DFT results

With transition-state theory on rev-vdW-DF2//r2SCAN+rVV10, we obtain for the reaction C10H23Si* + H2 → C10H24Si + H* at a full inhibitor layer of (dimethylamino)dimethyl(octyl)silane (bound by SiMe2(nOct)(NMe2) + H* → SiC10H23* + C2H7N; 0.7 per nm²) on methylated amorphous SiO2 (a model of SiOCH), with 2.8 Si-CH3 and 1.4 OH per nm² (1.45 nm² cell, gas at 10 Pa) (remark: r2SCAN+rVV10 missed its lab check on layers' densities and losses; one patch of a glass that a learned potential made; the slab may have a lower form) a −kB d ln k_des/d(1/T) of the gaseous product at 250 °C of 0.72 eV and a log10 k_des (k_des in s⁻¹) for the gaseous product at 250 °C of 11.5. With r2SCAN+rVV10, we obtain for the reaction [C4H9S]* + Hf(NO3)4 → NO3* + [C4H9S]Hf(NO3)3 at a full inhibitor layer of butanethiol (bound by BuSH + OH* → C4H9S* + H2O; 3.3 per nm²), less one molecule per cell, on amorphous HfO₂ surface bearing 6.7 OH groups per nm² (cell footprint 1.19 nm²) (remark: not checked against measurements; one patch of a glass that a learned potential made) a ΔE_rxn (separated reactants → separated products) of 0.86 eV. With optB88-vdW//r2SCAN+rVV10, we obtain for the reaction Ru(tmm)(CO)3 → Ru(tmm)(CO)3* (between the inhibitors; Ru(tmm)(CO)3 = tricarbonyl(trimethylenemethane)ruthenium) at a full inhibitor layer of (3-aminopropyl)triethoxysilane (bound by APTES → SiC9H22NO3* + ½ H2; 1.3 per nm²) on Ru(0001) (clean surface) (cell footprint 1.57 nm²) (remark: not checked against measurements) a reaction energy from the separated reactants to the adsorbed products of -2.17 eV. Calculations on a full inhibitor layer of CF3C2H4SH (bound by CF3C2H4SH → C3H4SF3* + ½ H2) on bare TiN(100) (1.78 nm² cell, 5.6 molecules per nm²) with r2SCAN+rVV10 (remark: its electronic state is in doubt; the full layer is bonded otherwise than a lone molecule) yield a maximum gap diameter in the layer after loss of its most weakly bound molecule of 1.2 Å, a fraction of surface area covered by the molecules' vdW spheres of 1, a widest opening diameter of 0.0 Å and an average elevation of the molecules' outermost atoms above the surface of 6.5 Å. With transition-state theory on r2SCAN+rVV10, we obtain for the reaction [C6H6N]* + HfCl4 → Cl* + [C6H6N]HfCl3* at a full inhibitor layer of aniline (bound by aniline → C6H6N* + ½ H2; 3.9 per nm²), less one molecule per cell, on (2×1) oxygen-covered Mo(110) surface (½ ML in threefold sites) (1.82 nm² supercell, gas pressure 10 Pa) (remark: not checked against measurements; from a constrained structure, not a true saddle; the top may be a constrained point on the way into the layer; with estimated vibrations) a base-10 logarithm of the Arrhenius A factor for reaction from the adsorbed precursor state in s⁻¹ at 250 °C of 12.6 and a lg(k/s⁻¹) for the reaction starting from the adsorbed state, 250 °C of 5.9. With rev-vdW-DF2//r2SCAN+rVV10, we obtain for an inhibitor layer of diethyl disulfide (bound by Et2S2 → 2 C2H5S*) on Cu(111) (clean surface) (cell footprint 1.48 nm²) (remark: r2SCAN+rVV10 missed its lab check on layers' densities and losses) a reaction energy per added molecule from 0 to 0.7 per nm² of -2.27 eV. With optB88-vdW//r2SCAN+rVV10, we obtain for the reaction C8H10N* + H2 → PhNMe2 + H* at a full inhibitor layer of N,N-dimethylaniline (bound by PhNMe2 → C8H10N* + ½ H2; 2.0 per nm²) on W(110) (clean surface) (cell footprint 1.48 nm²) (remark: r2SCAN+rVV10 missed its lab check on layers' densities and losses; other bonds change too) a reaction energy from the separated reactants to the adsorbed products of -1.10 eV, a ΔE_rxn (separated reactants → separated products) of 1.50 eV and a by-product desorption energy of 2.60 eV. Calculations on the reaction Mo(CO)2(NO)* + H2 → Mo(CO)(NO)(H2)* + CO on β-Si3N4(0001) with 6.0 OH and 6.0 NH per nm², carrying the product of O-H* + Mo(MeCp)(CO)2(NO) → O-Mo(CO)2(NO)* + MeCpH (1.50 nm² supercell, gas pressure 10 Pa) with transition-state theory on ωB97M-V//r2SCAN+rVV10 (remark: not checked against measurements; a higher saddle may lie on the way; the precursor's own reaction is doubtful; the saddle may be that of another motion; the slab has a lower form) yield an Arrhenius activation energy of the reaction from the adsorbed state at 250 °C of 0.99 eV, a lg(k/s⁻¹) for the reaction starting from the adsorbed state, 250 °C of 4.6, a log10(k_rev/s⁻¹) at 250 °C of 12.3 and a log10 of the reaction probability per surface collision at 250 °C of -8.6. With transition-state theory on optB88-vdW//r2SCAN+rVV10, we obtain for the reaction O-H* + MoF6 → O-MoF5* + HF at a full inhibitor layer of acetic acid (bound by AcOH + OH* → C2H3O2* + H2O; 5.4 per nm²) on amorphous Al₂O₃ surface bearing 7.2 OH groups per nm² (1.11 nm² supercell, gas pressure 10 Pa) (remark: not checked against measurements; from a constrained structure, not a true saddle; its electronic state is in doubt; one patch of a glass that a learned potential made; the constraint may raise the top; the inhibitors move aside, over an unknown barrier; the reference layer relaxed to a lower form; the slab has a lower form; the true top may be higher; with estimated vibrations) a log10 of the reaction probability per surface collision at 400 °C of -22.5.